Calculated properties

With DFT-PBEsol, we obtain for TaAu in P4/mmm a ΔHf of -0.08 eV atom⁻¹. Calculations on Ta2Te9 in C2/c with rev-vdW-DF2 yield a ΔHf of -0.17 eV atom⁻¹. Calculations on Zr2Ni2Cu in C2/c with SOGGA11 (remark: doubtful: it includes the strain energy of another functional's geometry) yield a ΔHf of -0.32 eV atom⁻¹. Calculations on Bi3S3Se2 in I4/mmm with r²SCAN-L (remark: doubtful: it includes the strain energy of another functional's geometry) yield a ΔHf of -0.10 eV atom⁻¹. Calculations on BaSrCr4O8 in P-31m with BEEF-vdW (remark: doubtful: it includes the strain energy of another functional's geometry) yield a ΔHf of -2.13 eV atom⁻¹. With hybrid DFT (HSE06), we obtain for A15 V3Ir (remark: doubtful: it includes the strain energy of another functional's geometry) a ΔHf of -0.66 eV atom⁻¹. With DFT-PBEsol, we obtain for Zr3GeN in Cmcm a ΔHf of -1.31 eV atom⁻¹. Calculations on MgGeIn2O5 in P3m1 with hybrid DFT (HSE06) (remark: doubtful: it includes the strain energy of another functional's geometry) yield a ΔHf of -1.48 eV atom⁻¹. Calculations on ordered Si0.5Sn0.5 in P6_3/mmc with DFT (LDA) yield a ΔHf of 0.32 eV atom⁻¹. With MACE-MPA-0 (machine-learned potential), we obtain for NpTe2 in P4/nmm a ΔHf of -0.68 eV atom⁻¹. Calculations on Hf2PdO in Cmcm with hybrid DFT (HSE06) yield a ΔHf of -1.53 eV atom⁻¹. With DFT-PBEsol, we obtain for BaAg2Pd in Cmcm a ΔHf of -0.26 eV atom⁻¹. With PET-MAD-S 1.6 (machine-learned potential), we obtain for RbLiAgF6 in P-31c a ΔHf of -1.97 eV atom⁻¹. Calculations on Fr2NiH4 in I4/mmm with DFT (r2SCAN) yield a ΔHf of -0.21 eV atom⁻¹. Calculations on Zn3HfSe2Br6 in P2_1/c with DFT (r2SCAN) (remark: doubtful: it includes the strain energy of another functional's geometry) yield a ΔHf of -1.19 eV atom⁻¹. With DFT-PBEsol, we obtain for In3GaP2Sb2 in Amm2 a ΔHf of -0.10 eV atom⁻¹. With DFT-PBEsol, we obtain for BaCa3Mg4Sb4H4 in I4mm a ΔHf of -0.67 eV atom⁻¹. With hybrid DFT (HSE06), we obtain for Mg5La in P4/mmm (remark: doubtful: it includes the strain energy of another functional's geometry) a ΔHf of -0.06 eV atom⁻¹. Calculations on In3BP3As in P3m1 with DFT (r2SCAN) yield a ΔHf of -0.03 eV atom⁻¹. Calculations on ZrMoNi2Ge4 in P4mm with DFT (r2SCAN) yield a ΔHf of -0.36 eV atom⁻¹. Calculations on Hf2Sn in I4/mmm with DFT (r2SCAN) yield a ΔHf of -0.33 eV atom⁻¹. Calculations on C2H12B2N2 in P2_1/c with r²SCAN+D4+SOC yield a ΔHf of -0.26 eV atom⁻¹. With DFT-PBEsol, we obtain for Y4N2STe2 in C2/m a ΔHf of -1.77 eV atom⁻¹. Calculations on Ca2VO3 in Immm with DFT (r2SCAN) yield a ΔHf of -2.88 eV atom⁻¹.